DFT results

regular network Al-O bond near the interface of a-InGaZn4O7 with an a-Al2O3 overlayer, 1.3 Å into the amorphous Al2O3 from interface 2, total charge 0, reaction: among the atoms of Al-O + HF, a step that breaks Ga-O, In-O, Zn-F, Zn-O, O-Al, O-H, Al-O and Al-O and forms In-O, Zn-O, O-Al, O-H, O-Al, Al-O, Al-F and Al-F by HISS (remark: one path at one site in one model; not checked against measurements) => initial-state energy relative to the isolated neutral site and gas-phase HF -0.02 eV, final-state energy relative to the isolated neutral site and gas-phase HF 0.55 eV
regular network Hf-O bond near the interface of a-InGa3Zn2O8 with an a-HfO2 overlayer, 1.6 Å into the amorphous HfO2 from interface 2, total charge 0, reaction: Hf-O + HF → Hf-F + H-O by HISS (remark: one path at one site in one model; the start was held apart, and is no minimum; not checked against measurements) => initial-state energy relative to the isolated neutral site and gas-phase HF 0.85 eV
defect-free Si-O bonding site near the interface of an a-SiO2 film on a-InGaZnO4 (model 2), 2.1 Å into the amorphous SiO2 from interface 1, total charge 0, reaction: Si-O + HF → Si-F + H-O by RPBE (remark: one path at one site in one model; may include a change elsewhere in the stack; not checked against measurements) => initial-state energy relative to the isolated neutral site and gas-phase HF 0.53 eV, saddle-point energy relative to the neutral site and HF at infinite separation 2.31 eV, final-state energy relative to the isolated neutral site and gas-phase HF 1.56 eV
a regular Si-Si bond near the interface of SiO2 on Si0.5Ge0.5(001) strained to Si, 1.6 Å into the Si0.5Ge0.5 from interface 1, total charge 0, reaction: Si-Si + HF → Si-F + H-Si by RPBE (remark: one path at one site in one model; not checked against measurements) => initial-state energy relative to the isolated neutral site and gas-phase HF 0.14 eV, saddle-point energy relative to the neutral site and HF at infinite separation 1.99 eV
regular network Si-O bond near the interface of a-SiO2 with an a-HfO2 overlayer, 1.3 Å into the amorphous SiO2 from interface 1, total charge 0, reaction: Si-O + HF → Si-F + H-O by r2SCAN+rVV10 (remark: one path at one site in one model; an end point may not be fully relaxed; the path dips below its start; not checked against measurements) => initial-state energy relative to the isolated neutral site and gas-phase HF -0.25 eV
regular Al-O bond near the interface of Al2O3 on As-terminated In0.5Ga0.5As(001), 1.0 Å into the amorphous Al2O3 from interface 1, the upper As-terminated (001) face of In0.5Ga0.5As against Al2O3, total charge 0, reaction: Al-O + HF → Al-F + H-O by HISS (remark: one path at one site in one model; the bonds that change differ from those named; not checked against measurements) => initial-state energy relative to the isolated neutral site and gas-phase HF -0.11 eV, saddle-point energy relative to the neutral site and HF at infinite separation 1.05 eV, final-state energy relative to the isolated neutral site and gas-phase HF 0.20 eV
regular network Zn-O bond near the interface of a-In3GaZn2O8 with an a-HfO2 overlayer, 0.9 Å into the amorphous HfO2 from interface 1, total charge 0, reaction: among the atoms of Zn-O + HF, a step that breaks O-H and Hf-O and forms Zn-O, O-Hf and O-H by HISS (remark: one path at one site in one model; not checked against measurements) => initial-state energy relative to the isolated neutral site and gas-phase HF -0.72 eV, final-state energy relative to the isolated neutral site and gas-phase HF -1.35 eV
O vacancy near the interface of HfO2/SiO2 on the Si(001) substrate, 2.6 Å into the amorphous SiO2 from interface 1, the upper (001) face of Si against SiO2, total charge 0, reaction: among the atoms of Si-Si + HF, a step that breaks F-H and forms Hf-O, O-Hf, Si-H and Si-F by r2SCAN meta-GGA (remark: one path at one site in one model; the reactants have a lower arrangement; not checked against measurements) => initial-state energy relative to the isolated neutral site and gas-phase HF 0.22 eV
regular silicon-silicon bond near the interface of Si4O5N2 on Si(001), 0.1 Å into the amorphous Si4O5N2 from interface 2, total charge 0, reaction: Si-Si + HF → Si-F + H-Si by RPBE (remark: one path at one site in one model; the reactants have a lower arrangement; not checked against measurements) => initial-state energy relative to the isolated neutral site and gas-phase HF 0.68 eV